monoclinic Ta2Nb5 [C2/m, no. 12], Mo_{Nb} center (next to 9 Nb and 5 Ta), site fraction 1/20; r²SCAN; substitution energy: -0.22 eV
C15 NbCr2 [Fd-3m, no. 227], Ir_{Cr} center, site fraction 1/16; vdW-DF2; substitution energy: -0.78 eV
trigonal SrLaCu2Sb2 [P-3m1, no. 164], K_{La} center, site fraction 1/4; GGA-PBEsol; substitution energy: 2.07 eV
hexagonal SrAgSi [P63/mmc, no. 194], K_{Sr} center, site fraction 1/8; PET-MAD-S 1.6 (machine-learned potential); substitution energy: 1.89 eV
hexagonal CaLaPt4Sn2 [P-6m2, no. 187], Sb_{Sn} center, site fraction 1/8; GGA-PBEsol; substitution energy: 0.14 eV
ZnIn2Se4 [I41/amd], Ag substituting for Zn, 1 in 4; PET-OMat-S (machine-learned potential); substitution energy: 1.13 eV
hexagonal LaNi2Ag3 [P6/mmm, no. 191], Mn_{Ni} center, site fraction 1/12; GGA-PBEsol; substitution energy: 0.80 eV
tetragonal AgInTe2 (silver indium telluride) [I-42d, no. 122], Pt_{In} center, site fraction 1/8; GGA-PBEsol; substitution energy: 1.37 eV
TiRuSi [Pnma], Nb substituting for Ti, 1 in 8; BLYP (remark: doubtful: it includes the strain energy of another functional's geometry); substitution energy: 0.60 eV
tetragonal Ca2Ni4PAs3 [P-4m2, no. 115], Se_{P} center, site fraction 1/4; SG4; substitution energy: 0.27 eV
hexagonal Pt2B [P63/mmc, no. 194], Ga_{Pt} center, site fraction 1/16; r²SCAN; substitution energy: -0.50 eV
α-iron disilicide, Mo_{Si} center, site fraction 1/16; rMS-RPBEl; substitution energy: 1.93 eV
trigonal TaSi2 (tantalum disilicide) [P3212, no. 153], Be_{Si} center, site fraction 1/18; r²SCAN; substitution energy: 0.44 eV
monoclinic In2Al5P2As5 [Cm, no. 8], Pb_{In} center (next to 4 As), site fraction 1/6; SevenNet-0 (machine-learned potential); substitution energy: 0.98 eV
CaFe6Ge6 [P6/mmm], Ru substituting for Fe, 1 in 18; r²SCAN (remark: doubtful: it includes the strain energy of another functional's geometry); substitution energy: -0.83 eV
tetragonal Pt₃Al [P4/mbm, #127], Bi substitutional on Al, 1 in every 8 substituted; HSE; substitution energy: 2.90 eV